DFT results

| crystal | system | method | remark | result |
|---|---|---|---|---|
| decomposition of adsorbed Ta(NH3)Cl3 to adsorbed Ta(NH2)Cl3 and adsorbed H on the nitrogen-terminated (10-11) face of ε-TaN | - | RPBE//rev-vdW-DF2 | further bonds break past the saddle | reaction barrier measured from the adsorbed reactant 0.74 eV |
| N–O bond cleavage in adsorbed NO, leaving N* and O*, on CoSi2(110) with mixed Co/Si termination | - | RPBE//rev-vdW-DF2 | - | reaction barrier measured from the adsorbed reactant 0.64 eV |
| splitting of chemisorbed AlH(CH3)2Cl into adsorbed Al(CH3)2Cl and a hydrogen adatom on Al-terminated Al3Ta(110) | - | r2SCAN+rVV10//rev-vdW-DF2 | the same calculation in rev-vdW-DF2 missed its lab check | reaction barrier measured from the adsorbed reactant 0.64 eV |
| surface reaction SiH2F2_ads → SiH2F_ads + F_ads on CoSi(100), Co/Si termination | - | RPBE//rev-vdW-DF2 | it probably has a faster way to split | reaction barrier measured from the adsorbed reactant 0.64 eV; TS energy vs. gas-phase reactant -0.02 eV |
| reaction Mo((CH3)3CN)2(N(CH3)2)2* → Mo((CH3)3CN)2(CH3NCH2)(N(CH3)2)* + H* on Mo(110) | - | r2SCAN+rVV10//rev-vdW-DF2 | the same calculation in rev-vdW-DF2 missed its lab check | reaction barrier measured from the adsorbed reactant 0.45 eV; TS energy vs. gas-phase reactant -4.83 eV |
| dissociation of adsorbed CH3C(CH3)OH into adsorbed CH3C(CH3)O and H on Ni(111) | - | rev-vdW-DF2 | this method missed its lab check | reaction barrier measured from the adsorbed reactant 0.66 eV |
| Ru(acac)2* → Ru(acac)* + acac* on Ru(0001) | acac: acetylacetonate | rev-vdW-DF2 | this method missed its lab check | reaction barrier measured from the adsorbed reactant 0.77 eV |
| the reaction CH3N(C)CH* → CH3NCH* + C* on Rh(111) | - | rev-vdW-DF2 | this method missed its lab check | reaction barrier measured from the adsorbed reactant 0.75 eV |
| surface reaction OSiO_ads → SiO_ads + O_ads on NiSi(111), Ni/Si termination | - | r2SCAN+rVV10//rev-vdW-DF2 | the same calculation in rev-vdW-DF2 missed its lab check; the barrier may be too low, as DFT didn't follow the whole path | reaction barrier measured from the adsorbed reactant 0.49 eV |
| the reaction CCCCC* → CCCC* + C* on Si-terminated NiSi2(111) | - | RPBE//rev-vdW-DF2 | the surface itself rearranges | reaction barrier measured from the adsorbed reactant 1.88 eV |
| decomposition of adsorbed SiH2Cl to adsorbed SiH2 and adsorbed Cl on the silicon-terminated (10-11) face of hexagonal MoSi2 | - | optB88-vdW//rev-vdW-DF2 | the same calculation in rev-vdW-DF2 missed its lab check; a pose with a barely broken bond is lower; the path may rise further; only an estimate, as no saddle converged | reaction barrier measured from the adsorbed reactant 0.02 eV |
| CH2NH2* decomposition to CH2* and NH2* over the Si-terminated (210) facet of TiSi (lattice parameters ordered b < c < a) | - | optB88-vdW//rev-vdW-DF2 | the same calculation in rev-vdW-DF2 missed its lab check | reaction barrier measured from the adsorbed reactant 0.98 eV |
| CH3N(CH)CH2* → CH3NCH* + CH2* on Al/Ir-terminated IrAl(110) | - | r2SCAN+rVV10//rev-vdW-DF2 | the same calculation in rev-vdW-DF2 missed its lab check | reaction barrier measured from the adsorbed reactant 1.15 eV |
| dissociation of adsorbed CH3CH2CH3 into adsorbed CH3CH2CH2 and H on Ir(111) | - | optB88-vdW//rev-vdW-DF2 | the same calculation in rev-vdW-DF2 missed its lab check | reaction barrier measured from the adsorbed reactant 0.70 eV; TS energy vs. gas-phase reactant 0.21 eV |
| SiFI2(ads) → SiI2(ads) + F(ads) on Si-terminated tetragonal WSi2(112) | - | optB88-vdW//rev-vdW-DF2 | the same calculation in rev-vdW-DF2 missed its lab check; the surface itself rearranges | reaction barrier measured from the adsorbed reactant 0.82 eV |
| reaction Al(C2H5)(acac)* → Al(acac)* + C2H5* on Al-terminated θ-CuAl2(001) | acac: acetylacetonate | r2SCAN+rVV10//rev-vdW-DF2 | the same calculation in rev-vdW-DF2 missed its lab check | reaction barrier measured from the adsorbed reactant 1.32 eV |
| reaction C2H6* → C2H5* + H* on Si-terminated ZrSi2(021) (axes c < a < b) | - | rev-vdW-DF2 | this method missed its lab check; the barrier may be too low, as DFT didn't follow the whole path | reaction barrier measured from the adsorbed reactant 1.20 eV; TS energy vs. gas-phase reactant 1.00 eV |
| reaction Mo(N(CH3)2)4(NH)* → Mo(N(CH3)2)3(NH)* + N(CH3)2* on Mo/N-terminated β-Mo2N(001) | - | rev-vdW-DF2 | this method missed its lab check | reaction barrier measured from the adsorbed reactant 0.30 eV |
| the reaction Si(CH3)(OH)* → SiCH3* + OH* on W(110) | - | RPBE//rev-vdW-DF2 | - | reaction barrier measured from the adsorbed reactant 0.14 eV |
| conversion of the ring species cyclo[CH2CH2CH2CH2CH]* to cyclo[CH2CH2CH2CHCH]* with release of H* onto Al/Co-terminated CoAl(110) | - | optB88-vdW//rev-vdW-DF2 | the same calculation in rev-vdW-DF2 missed its lab check | reaction barrier measured from the adsorbed reactant 0.06 eV |
| the reaction Ti(CH3CH(CH3)O)4(NH2)* → Ti(CH3CH(CH3)O)3(NH2)* + CH3CH(CH3)O* on N/Ti-terminated TiN(100) | - | rev-vdW-DF2 | this method missed its lab check | reaction barrier measured from the adsorbed reactant 1.30 eV |
| the reaction CH2NH2* → CH2NH* + H* on Si-terminated MnP-type RhSi(011) (axes b < a < c) | - | r2SCAN+rVV10//rev-vdW-DF2 | the same calculation in rev-vdW-DF2 missed its lab check | reaction barrier measured from the adsorbed reactant 1.03 eV |
| the reaction SiOC(CF3)(CHC(CF3)(O))* → hfac* + Si* on Cu(111) | hfac: hexafluoroacetylacetonate | optB88-vdW//rev-vdW-DF2 | the same calculation in rev-vdW-DF2 missed its lab check; only an estimate, as no saddle converged; the top lies below the separated reactants or products | reaction barrier measured from the adsorbed reactant 0.35 eV |
| the reaction C2H5* → CH3* + CH2* on Si-terminated PtSi(011) (axes b < a < c) | - | RPBE//rev-vdW-DF2 | - | reaction barrier measured from the adsorbed reactant 2.64 eV |